formula; case; functional; remark; Cu–H bond length [Å]; smallest bond length d(Cu–Cu) [Å]; Cu-Cu bond length (max) [Å]
adsorbate-free Cu (111) facet; "surface Cu atom (bonded to H and 9 Cu; level with the adsorbate-free surface's top heavy atom; one of 4 alike) beside reacted GeH2 (split into Ge (on Cu) and 2 × H (on Cu)), θ = 1.14 nm⁻²"; r²SCAN+rVV10; other products may be lower; 1.72; 2.51; 2.55